Calculated properties

compound  symmetry  case  method  remark  result
Ba2 F1 O3 Y1  #129  -  BLYP  -  formation energy per atom -3.51 eV atom⁻¹
Mo3 Se4 Ta1 Te4  #1  Te_i (q = 0), 24-atom cell, from the pure elements  HSE06 hybrid DFT  doubtful: it includes the strain energy of another functional's geometry  E_f 2.53 eV
Fe1 Ge2  #140  Sb_Ge, 1 in 16  OFR2  -  electronic density of states near the Fermi level (within about 0.4 eV) 0.474 states/eV per atom; spin polarisation near the Fermi level -5.52 %; total magnetization of the cell 11.5 μB; maximum site-projected spin moment 1.609 μB
Ge1 Mg1 N2  #122  -  DFT-LDA  -  orientationally averaged effective hole mass (harmonic average) 0.557 m0
(100)-oriented Ag3 Au2 Cu2 surface  #65  10.2 Å film  DFT (PBEsol)  -  E_vac − E_F 4.63 eV
Ag3 O8 Pd1 Sc3  #12  Vac_Ag (q = 0) (site 2 of 2), 30-atom cell, from the pure elements  r2SCAN+D3(BJ)  -  E_f 1.68 eV
LaPdZn2Si  Imm2  In substituting for Si, 20% In  optB88-vdW  -  electronic density of states near the Fermi level (within about 0.4 eV) 0.529 states/eV per atom
Ni3GaC  R-3m  -  DFT (PBEsol)  -  electronic density of states near the Fermi level (within about 0.4 eV) 0.512 states/eV per atom
Co3 Fe5 Pt2  #123  -  DFT (PBEsol)  -  polycrystalline transverse sound velocity 2.828 km s⁻¹; elastic Debye temperature θ_D 411.5 K
(100)-oriented K2 La1 N4 Re1 surface  #82  15.2 Å film  DFT-LDA  -  conduction band minimum below the vacuum level 2.01 eV
Y2IrIn  P4/mmm  neutral Y-on-Ir antisite, 32-atom cell  r2SCAN-L  -  electronic density of states near the Fermi level (within about 0.4 eV) 0.631 states/eV per atom
Se1 Sn1 Te1  #62  Sb_Sn, 1 in 8  r2SCAN meta-GGA  -  electronic density of states near the Fermi level (within about 0.4 eV) 0.258 states/eV per atom